Simulation summary

| Formula | Space group | Case | experimental value | Theory | Result |
|---|---|---|---|---|---|
| VW2Si6 | Immm | at p = 4 GPa | - | r²SCAN | cell length a 3.168 Å; b 7.748 Å; lattice parameter c 9.473 Å; mass density 8.385 g/cc; average distance from each atom to its closest neighbor 2.551 Å; minimum distance from Si to its nearest neighbors 2.529 Å |
| CV2 | P-3m1 | - | a = 2.9, c = 4.587 Å (Mo2C type), density 5.75 g/cm³ (Mo2C type, x-ray) | r²SCAN | cell length a 2.877 Å; lattice parameter c 4.502 Å; mass density 5.861 g/cc; average distance from each atom to its closest neighbor 2.017 Å; minimum distance from C to its nearest neighbors 2.017 Å; maximum first-shell C–neighbour separation r_max 2.017 Å |